Calculated properties

With transition-state theory on optB88-vdW//r2SCAN+rVV10 (no better than guessing on published processes), we obtain for the initial uptake of MoCl5 with no inhibitor on Si(100)-(2×1) with H-Si-Si-H dimers versus OH-terminated amorphous SiO2 (4.1 groups/nm²) (gas-phase precursor at a pressure of 10 Pa) (remark: r2SCAN+rVV10 missed its lab check on sticking probabilities; first steps on ideal surfaces, not a film's selectivity; one patch of a glass that a learned potential made; the slab has a lower form; this approach missed its lab check on selectivity; uptake on SiO2 may be too low) a log10 of the uptake rate on H-terminated Si over that on SiO2 (250 °C) of -4.1, a log10 of the uptake rate on H-terminated Si over that on SiO2 (400 °C) of -3.7 and a log10 of the uptake rate on H-terminated Si over that on SiO2 (550 °C) of -3.0.
With transition-state theory on rev-vdW-DF2//r2SCAN+rVV10, we obtain for the reaction N-H* + SiCl4 → N-SiCl3* + HCl on a-Si3N4 slab terminated by NH2 (4.3 nm⁻²) and NH (4.3 nm⁻²) (supercell area 1.16 nm², p_gas = 10 Pa) (remark: this method missed its lab check on sticking probabilities; its edge-sharing tetrahedra may be unusually reactive; one patch of a glass that a learned potential made; the slab has a lower form) a log10 of the reaction probability per collision (250 °C) of -1.8.
Calculations on a (001)-oriented TiO2/HfO2 superlattice in the rutile structure (C2/m phase, 5/1 cation-layer periodicity, no external stress) with r2SCAN+rVV10 (remark: not checked against measurements; the rutile cell can't hold a distortion that may lower it) yield a share of O in the valence band edge of 0.98 and a share of Ti in the conduction band edge of 0.94.
Calculations on an O atom (bonded to 2 Ga and 1 Zn at 1.83 to 2.03 Å) in amorphous mixed oxide of indium, gallium and zinc in the atomic proportions 2:1:1 (melt-quench model no. 7, without defects) with r²SCAN (remark: such values missed their lab check; a learned potential made the glass) yield a quadrupole coupling C_Q of ¹⁷O of -4.18 MHz and a field-gradient asymmetry η of 0.51.